- HgGe3Te4 (Pm-3m): r2SCAN+rVV10 density 7.27 g/cm^3, energy relative to competing phases 67 meV/atom, cohesive energy (E$_{coh}$) 2.89 eV/atom, electronic density of states at the Fermi level N(E$_F$) 0.16 per eV per atom
- potassium auride (Cmcm): r2SCAN+rVV10 density 6.30 g/cm^3, cohesive energy (E$_{coh}$) 2.63 eV/atom
- PbThI$_6$ (P312): rev-vdW-DF2 density 5.51 g/cm^3, energy relative to competing phases 13 meV/atom
- TiGeO$_3$ (R$\bar{3}$): r2SCAN+rVV10 density 4.06 g/cm^3, energy relative to competing phases 114 meV/atom, cohesive energy (E$_{coh}$) 5.99 eV/atom
- sodium tetraiodoaluminate (I$\bar{4}$): r2SCAN+rVV10 density 3.55 g/cm^3, energy relative to competing phases 41 meV/atom, cohesive energy (E$_{coh}$) 2.76 eV/atom
- La$_3$Ni$_4$Ga$_2$ (C2/m): DFT (r2SCAN) density 7.46 g/cm^3, energy relative to competing phases 18 meV/atom, cohesive energy (E$_{coh}$) 4.49 eV/atom, electronic density of states at the Fermi level N(E$_F$) 0.78 per eV per atom
- Pd$_2$Zn (I4/mmm): DFT-PBEsol density 11.03 g/cm^3, electronic density of states at the Fermi level N(E$_F$) 0.32 per eV per atom
- CaSmCuNiO$_6$ (R3): DFT (r2SCAN) density 6.45 g/cm^3, energy relative to competing phases 57 meV/atom
- Zr2Al (I4/mcm): DFT (r2SCAN) density 5.51 g/cm^3, energy relative to competing phases 47 meV/atom, cohesive energy (E$_{coh}$) 5.35 eV/atom, electronic density of states at the Fermi level N(E$_F$) 0.94 per eV per atom [experimental value: Zr2Al (phase not stated): density 5.654 g/cm³ (X-ray density)]
- TaNbTe$_4$ (P2/m): DFT (LDA) density 8.70 g/cm^3, electronic density of states at the Fermi level N(E$_F$) 0.66 per eV per atom
- Na$_3$Pb$_2$Cl$_7$ (Cm): DFT-PBEsol density 4.07 g/cm^3
- CaPt2Ge2 (I4/mmm): DFT (r2SCAN) density 10.08 g/cm^3, energy relative to competing phases 69 meV/atom, cohesive energy (E$_{coh}$) 5.02 eV/atom, electronic density of states at the Fermi level N(E$_F$) 0.47 per eV per atom
- LiLa$_2$Ga (Fm$\bar{3}$m): DFT (r2SCAN) density 5.35 g/cm^3, cohesive energy (E$_{coh}$) 3.41 eV/atom, electronic density of states at the Fermi level N(E$_F$) 0.814 per eV per atom
- NaLuRhH$_6$ (F$\bar{4}$3m): DFT (r2SCAN) density 6.24 g/cm^3, energy relative to competing phases 22 meV/atom, cohesive energy (E$_{coh}$) 3.25 eV/atom, electronic density of states at the Fermi level N(E$_F$) 0.15 per eV per atom
- RbZnAlP2 (P3m1): DFT (r2SCAN) density 3.48 g/cm^3, energy relative to competing phases -14 meV/atom, cohesive energy (E$_{coh}$) 3.16 eV/atom
- Mn$_2$SnS$_4$ (Cmmm): DFT (r2SCAN) density 4.21 g/cm^3, energy relative to competing phases 19 meV/atom, cohesive energy (E$_{coh}$) 3.91 eV/atom [experimental value: Mn2SnS4 (tetragonal): density 4.15 g/cm³ (calculated from X-ray cell)]
- SrGa$_2$SbH$_2$ (Cm): DFT (r2SCAN) density 4.62 g/cm^3, energy relative to competing phases 33 meV/atom, cohesive energy (E$_{coh}$) 2.89 eV/atom
- K2Na3(CN2)2(N3) (P1): DFT (r2SCAN) density 2.12 g/cm^3, energy relative to competing phases 47 meV/atom, cohesive energy (E$_{coh}$) 4.26 eV/atom
- TaO2Br (Cmcm): r2SCAN+D4 density 7.00 g/cm^3, energy relative to competing phases -13 meV/atom
- Li$_2$IrH (Immm): DFT (r2SCAN) density 8.39 g/cm^3, cohesive energy (E$_{coh}$) 3.37 eV/atom, electronic density of states at the Fermi level N(E$_F$) 0.303 per eV per atom
- Lu2TaAlC2 (P63/mmc): DFT (r2SCAN) density 10.06 g/cm^3, energy relative to competing phases 60 meV/atom, cohesive energy (E$_{coh}$) 6.52 eV/atom, electronic density of states at the Fermi level N(E$_F$) 0.36 per eV per atom
- Mg2Pt (Pnma): DFT (r2SCAN) density 7.74 g/cm^3, energy relative to competing phases 27 meV/atom, cohesive energy (E$_{coh}$) 3.75 eV/atom, electronic density of states at the Fermi level N(E$_F$) 0.32 per eV per atom
- SrTl$_3$ (Pm$\bar{3}$m): DFT (r2SCAN) density 9.61 g/cm^3, energy relative to competing phases 30 meV/atom, cohesive energy (E$_{coh}$) 2.32 eV/atom, electronic density of states at the Fermi level N(E$_F$) 0.55 per eV per atom
- radium carbonate (R3m): DFT (r2SCAN) density 5.83 g/cm^3, energy relative to competing phases 17 meV/atom, cohesive energy (E$_{coh}$) 5.89 eV/atom